Calculated properties

Calculations on GaAl₂As₃ [Imm2, #44] with GGA-PBEsol yield a unit-cell edge length a of 4.013 Å, a b-axis lattice constant of 12.04 Å and a c of 5.674 Å.

With PBE+D3(BJ), we obtain for As substituting for Te (site 1 of 3) in Pt4Se5Te3 [P3m1] (1 in 9) a unit-cell edge length a of 3.873 Å, a c of 19.48 Å, a ⟨d⟩ from the doped site to its 3 NNs of 2.508 Å and a relative variation of the volume per atom of -0.835 %.

With GGA-PBEsol, we obtain for Cu-site Co in CaCuH₃ [Pm3̄m, #221] (1 out of 8) a unit-cell edge length a of 3.554 Å, a ⟨d⟩ from the doped site to its 6 NNs of 1.662 Å and a relative variation of the volume per atom of -1.093 %.

With GGA-PBEsol, we obtain for V₂RhCoGe₂ [Pmn2₁, #31] a unit-cell edge length a of 3.716 Å, a b-axis lattice constant of 6.032 Å, a c of 7.098 Å, a D_calc of 8.537 g/cc, a mean nearest-neighbor separation of 2.404 Å and a minimum interatomic distance of 2.333 Å.